crystal	space group	system	method	remark	result
clean Ru(0001) surface	-	band of the symmetric C-H stretch of CH3 bonded to three Ru (one mode per cell) at the reacting site before the step Me* → CH2* + H* (earlier: Me is adsorbed alone), 1.0 nm² per periodic cell	r²SCAN+rVV10	-	mean length of the stretching bonds 1.116 Å; Cartesian force constant between the bond's two atoms (along the bond) 24.8 eV/Å²
pristine (100) face of TiC	-	ordered monolayer of the thiol C10H5F17S (R-SH → RS* + ½ H2, R = 1H,1H,2H,2H-perfluorodecyl), areal density 3.06 nm⁻², 2-molecule supercell	optB88-vdW on rev-vdW-DF2 geometries	not checked against measurements	reaction energy per molecule (from the uncoated surface and the gas, negative if favourable) -1.88 eV
freestanding HfO$_2$ membrane with (010) faces and 6 cation layers, derived from the polar oIII polymorph (Pca2_1)	-	c-polar, 2×1 surface cell (53 Å²), clean faces, 2 Gd_Hf + 1 V_O, in the middle of the film	one-shot HSE06 on r²SCAN+rVV10 orbitals and geometries	not checked against measurements; includes the doped film's leaving its phase	solution energy (taking up bixbyite Gd2O3 and giving off monoclinic HfO2) -0.382 eV per Gd
(101) surface of α-cristobalite SiO$_2$ with 4.9 Q³ silanols/nm²	-	band of the Hf-Cl stretch of Cl bonded to Hf (mixed with the Hf-O stretch of OH bonded to Hf and Sn; one mode per cell) at the reacting site after the step Sn-O-H* + HfCl4 → Sn-O-HfCl3* + HCl (earlier: SnCl4 binds at O-H and loses Cl as HCl, then H2O replaces the grafted group's Cl with OH, releasing HCl (three times)), 1.6 nm² per periodic cell	rev-vdW-DF2	not checked against measurements; the product may have lower forms; less sure, as it couples to atoms that were held	infrared intensity (per cell, field normal to the surface) 26 km/mol
tetragonal Hf$_{0.5}$Zr$_{0.5}$O$_2$ in P42/nmc with Al at 6.25% and Ti at 3.12% of the cation sites and O vacancies at 1.56% of the O sites for charge neutrality	-	unstressed, disorder represented by a single Zr$_{15}$Hf$_{14}$Al$_2$TiO$_{63}$ quasirandom cell	HSE06 on r²SCAN+rVV10 geometries	not checked against measurements; the tetragonal cell is distorted, and is tetragonal only on average	calculated band gap (counting any defect levels) 4.87 eV
HCOOH adsorbed on the hydroxylated (010) surface of β-Ga$_2$O$_3$ bearing 5.8 terminal OH/nm² and 5.8 bridging OH/nm²	-	associative (non-dissociative) adsorption at 0.73 nm⁻²	r²SCAN+rVV10	partly dissociated, with a bond stretched by over 18%; at best metastable, as a reacted form is lower in r2SCAN+rVV10	net Bader charge on the adsorbate -0.03 e; vacuum level shift on adsorption 0.03 eV
SF6 adsorbed on hydroxylated bixbyite Y2O3(111), with 3.1 bridging OH per nm²	-	coverage 0.52 per nm², intact	rev-vdW-DF2//r²SCAN+rVV10	not checked against measurements; at best metastable, as a reacted form is lower in r2SCAN+rVV10	adsorption energy (negative if bound) -0.31 eV
gaseous SiI(OMe)	-	name: iodo(methoxo)silicon	binary-encounter-Bethe (BEB) theory on G0W0 levels//ωB97X-D3(BJ)	not checked against measurements	electron energy at the peak of the ionization cross section 62 eV
amorphous In-Zn mixed oxide with a molar In-to-Zn ratio of 5:1	-	In atom (with a share of the trapped electrons; neighbours O at 2.02, 2.16 and 2.29 Å; nearest metal In at 2.89 Å; 2.79 Å from the defect) at interstitial H (charge -1; as a hydroxyl; nearest metals Zn at 2.6 Å, In at 2.6 Å, In at 2.7 Å, In at 2.8 Å and In at 2.8 Å)	LAK on r²SCAN geometries	such values missed their lab check, which had only other elements; a learned potential made the glass; it may ionize in a larger cell; metals trap two of the electrons, and in HSE06 such forms are almost never as stable as charge +1; includes a lasting rearrangement of the glass	quadrupole coupling C_Q of ¹¹⁵In -428 MHz; field-gradient asymmetry η 0.73
a 6-atom Nb cluster on β-Si3N4(10-10) with 4.5 NH2 and 4.5 NH per nm²	-	lowest form found, unreacted with the surface	r²SCAN+rVV10	this method missed its lab check; rests on an intact structure that is metastable against reacting with the surface	binding energy per atom against isolated adatoms (positive if bound) 2.61 eV; energy to detach one atom as an isolated adatom 3.60 eV; energy per atom relative to the bulk metal 2.41 eV; binding energy per atom against free atoms (positive if bound) 4.35 eV; energy to split into adsorbed clusters of 4 and 2 atoms 4.87 eV; energy to split into adsorbed clusters of 3 and 3 atoms 4.63 eV
reactant-side complex (gas-phase protolysis, WO(NH$_2$)F$_3$ + NH$_3$ → WO(NH$_2$)$_2$F$_2$ + HF)	-	S = 0	PW6B95-D3(BJ)//ωB97X-D3(BJ)	not checked against measurements	enthalpy at 298 K relative to the separated reactants -94.2 kJ/mol
subsurface Cl interstitial at the Si-terminated NbSi$_2$(10-12) surface	-	Cl coverage of 1.0 atoms/nm², most favorable site at most 2.15 Å beneath the surface	RPBE on rescaled rev-vdW-DF2 geometries	the same calculation in rev-vdW-DF2 missed its lab check on pure metals; a host atom moved far off its site; metastable, as a structure with a displaced host atom lies over 1 eV lower; reference state: a host atom moved far off its site	energy relative to Cl on the surface 6.66 eV
Pd_Co defect 2.1 Å beneath the Al/Co-terminated (110) surface of CoAl	-	-	BEEF-vdW on rescaled rev-vdW-DF2 geometries	the same calculation in rev-vdW-DF2 missed its lab check on pure metals	substitution energy (Pd taken from solid Pd, Co returned to ferromagnetic solid Co) -0.32 eV; segregation energy (from the like site 4.1 Å deep, negative if this site is favored) -0.28 eV
Zn replacing Al near the interface of an amorphous Al$_2$O$_3$ layer on amorphous InGa$_3$Zn$_2$O$_8$	-	4.8 Å into the amorphous Al2O3 from interface 2, at a site bonded to 5 O, Fermi level at the VBM of amorphous InGa3Zn2O8, against hcp Zn and fcc Al	DFT-HSE06	one site in one model; a hybrid's energy for a metal is a doubtful reference; not checked against measurements	formation energy (charge -1) 6.83 eV
Si-Cl cleavage reaction between the HF$_2$⁻ anion and halogen-etched silicon in aqueous media (cluster model: Si(SiH$_3$)$_3$-Cl)	-	without additional explicit water molecules, etchant 1 mol L⁻¹, associative route	LC-ωPBE-D3(BJ)/SMD//B3LYP-D4	this method missed its lab check; the change with temperature is unreliable; rough, as its top isn't a saddle; with so few waters the barrier may be far off	log10 of the Eyring rate per bond in s⁻¹ (80 °C, 1 mol/L of etchant) 7.3
transition state of the gas-phase protolysis Ti(CH3)2Cp2 + CH3OH → Ti(CH3O)(CH3)2Cp + CpH	-	along the singlet reaction coordinate	ωB97X-D3(BJ)	-	Ti-C distance (breaking bond) 2.75 Å; Ti-C Mayer bond order (breaking bond) 0.51; H-O distance (breaking bond) 1.23 Å; H-O Mayer bond order (breaking bond) 0.39; Ti-O distance (forming bond) 1.96 Å; Ti-O Mayer bond order (forming bond) 0.60
HfO$_2$ in the orthorhombic Pbcn structure with 6.25% Sc on the cation sublattice and 1.56% charge-compensating vacancies on the O sublattice	-	epitaxially strained to the (001) plane of the polar phase at 0% biaxial strain, in its own lowest-energy orientation, single Hf$_{30}$Sc$_2$O$_{63}$ SQS	r²SCAN+rVV10	not checked against measurements	energy relative to the polar Pca21 film 94.8 meV per formula unit
amorphous Ga-Zn mixed oxide with a molar Ga-to-Zn ratio of 1:1	-	O atom (neighbours Ga at 1.85 Å (which has 4 O), Ga at 1.88 Å (4 O), Zn at 1.94 Å (4 O)), sample 1, generated by quenching, no defect introduced, smeared by 1 eV, energy axis anchored to the peak position measured for ZnO	LAK with a full core hole on r²SCAN geometries	such values missed their lab check; a learned potential made the glass	onset of the O K-edge absorption (where the cross-section reaches 0.25 Mb) 532.60 eV; centroid of the O K-edge absorption (over 528 to 548 eV) 538.75 eV; peak energy of the O K-edge absorption (1st of 2 peaks) 534.3 eV; peak energy of the O K-edge absorption (2nd of 2 peaks) 536.5 eV
Ru_Sc substitutional defect at the Σ3 (112)/[1-10] symmetric tilt GB in L1₂ Al$_3$Sc	-	boundary loaded with 1.22 solute atoms per nm²	PBEsol + Landauer transport	the same calculation in r2SCAN missed its lab check on pure metals' clean boundaries; may not be converged	specific resistance added to the clean boundary's 0.25 fΩ m²; specific resistance 1.99 fΩ m²; mean electron reflection probability 52.9 %; Landauer conductance per area 0.2660 ×10¹⁵ S/m²
gaseous InHF2	-	name: difluorohydridoindium	G0W0@ωB97X-D3(BJ)//ωB97X-D3(BJ)	not checked against measurements	binding energy of occupied level 2 (counted from the highest, with levels of like energy grouped) 13.6 eV; binding energy of occupied level 3 (counted from the highest, with levels of like energy grouped) 14.1 eV; binding energy of occupied level 4 (counted from the highest, with levels of like energy grouped) 14.3 eV; binding energy of occupied level 5 (counted from the highest, with levels of like energy grouped) 16.1 eV; binding energy of occupied level 6 (counted from the highest, with levels of like energy grouped) 26.0 eV; binding energy of occupied level 7 (counted from the highest, with levels of like energy grouped) 26.4 eV
breaking of the Si-N bond by F⁻(aq) in silicon nitride modeled as the cluster Si(NH$_2$)$_3$-NH$_2$	-	without additional explicit water molecules, etchant 1 mol L⁻¹, associative route	ωB97M-V/SMD//B3LYP-D4	this method missed its lab check; the change with temperature is unreliable; with so few waters the barrier may be far off; ωB97M-V's Si-N barriers are far below those from measured etch rates	Gibbs energy barrier at 80 °C (largest rise from the reactants or any minimum reached first) 107.4 kJ/mol; log10 of the Eyring rate per bond in s⁻¹ (80 °C, 1 mol/L of etchant) -3.0
Si(100)-(2×1), with one H on each dimer atom	-	reaction Si-H* + InCl3 → Si-InCl2* + HCl (ligand exchange on a hydrogen-ended surface), 1.18 nm² cell	HSE06-D3(BJ)//r²SCAN+rVV10 with a ωB97M-V cluster correction	not checked against measurements	adsorption energy before reaction (negative if bound) -0.81 eV
alpha-Al$_2$O$_3$	-	defect pair of silicon at the aluminum position and yttrium at the aluminum position, minimum-energy configuration at every charge state	DFT-r2SCAN	not checked against measurements	transition level above valence band (+1/-1) 5.88 eV; pressure coefficient of the transition level's height above the valence band (+1/-1) 43 meV/GPa; pressure coefficient of the transition level's depth below the conduction band (+1/-1) 6 meV/GPa
gaseous SiF3(NHMe)	-	name: trifluoro(methylamino)silane	binary-encounter-Bethe (BEB) theory on G0W0 levels//ωB97X-D3(BJ)	not checked against measurements	electron-impact ionization rate coefficient (Maxwellian electrons, kT = 2 eV) 8.8e-17 m³/s; electron-impact ionization rate coefficient (Maxwellian electrons, kT = 3 eV) 9.1e-16 m³/s; electron-impact ionization rate coefficient (Maxwellian electrons, kT = 5 eV) 7.8e-15 m³/s; electron-impact ionization rate coefficient (Maxwellian electrons, kT = 10 eV) 5.3e-14 m³/s
IrO$_2$	P4$_2$/mnm	zinc at the oxygen position	DFT-r2SCAN	not checked against measurements	solution energy (against bulk Zn and O2) 4.25 eV
Cl diffusion along the coincidence interface of Mo(110) with Ru(0001)	-	matched at 15:16 surface cells, rotated by 24.7°, Ru strained by 3% and 0.9%	DFT-PBEsol	the same calculation in r2SCAN missed its lab check; an idealized interface	migration barrier of the pair of substitutional Cl and a vacancy on Mo sites (along [-111]) 1.97 eV; migration barrier of the pair of substitutional Cl and a vacancy on Mo sites (along [1-12]) 1.97 eV; migration barrier of the Cl interstitial or interstitialcy (along [-111]) 1.28 eV; migration barrier of the Cl interstitial or interstitialcy (along [1-12]) 1.28 eV
V_O near the interfaces of a HfO$_2$/SiO$_2$ bilayer on Si(001)	-	a-HfO$_2$, 4.6 Å from interface 3 = 2nd SiO$_2$/HfO$_2$ interface, 3×Hf coordination	TASK	one site in one model; includes a wider rearrangement of the stack; not converged with the cell's size; a lower structure may be missing; the same calculation in HSE06 missed its lab check	effective correlation energy U (charge +1) -0.34 eV
SiO$_2$ on (001)-oriented Si with 1.5% compressive biaxial strain applied	-	O atom (bonded to 2 Si at 1.60 to 1.62 Å with an angle of 146°; 3.3 Å from the defect's centre; 4.3 Å into the amorphous SiO2 from the other interface) at interstitial H (charge -1; 5.1 Å into the amorphous SiO2 from the interface) in a stack	r²SCAN ΔSCF on HSE06 geometries	atoms' shifts narrowly missed their lab check; one small model of the interface	core-level O 1s binding-energy shift (relative to the same atom without the defect) -0.84 eV
Si–O bond cleavage in Si(OSiH$_3$)F$_2$-OSiH$_3$ (a cluster model of SiO$_2$) by HF$_2$⁻ in aqueous solution	-	4 additional explicit water molecules, 1 M etchant, associative pathway, not the lowest path found	PBE0-D3(BJ)/SMD//B3LYP-D4	this method missed its lab check	Gibbs energy barrier at 25 °C (largest rise from the reactants or any minimum reached first) 41.9 kJ/mol
monoclinic ZrO$_2$	P2$_1$/c	defect pair of chlorine at the oxygen position and hafnium at the zirconium position, charge 0, spin 1/2, on the O site with 3 Zr at a mean 2.09 Å, about C1 symmetry, nucleus: Zr with 7 O at 2.06 to 2.29 Å, 3.12 Å from the atom with the most spin	PBEsol on HSE06 geometries	hardly checked against measurements for such a metal; the orbital term is left out, and may be large; the isotropic part lacks core polarization	axial ⁹¹Zr hyperfine coupling b (A∥ = a + 2b) -6.53 MHz
Be-Hf co-doped wurtzite GaN with 8.33% Be and 8.33% Hf on the cation sites	-	unstressed, disorder represented by a single Ga$_{40}$Be$_4$Hf$_4$N$_{48}$ quasirandom cell	r²SCAN+rVV10	not checked against measurements	lattice constant a 3.185 Å; lattice constant c 5.146 Å
4H-SiC	P6$_3$mc	defect pair of gallium at the silicon position and an oxygen interstitial defect, 4H polytype, charge 0, spin 1/2, on the quasi-cubic site of Si, about Cs symmetry, nucleus: Si with 1 O at 1.65 Å and 3 C at 1.84 to 1.85 Å, 2.63 Å from the atom with the most spin	DFT-HSE06	the isotropic part lacks core polarization	principal ²⁹Si hyperfine value (smallest in size) -52.4 MHz; principal ²⁹Si hyperfine value (middle in size) -52.5 MHz; principal ²⁹Si hyperfine value (largest in size) -64.7 MHz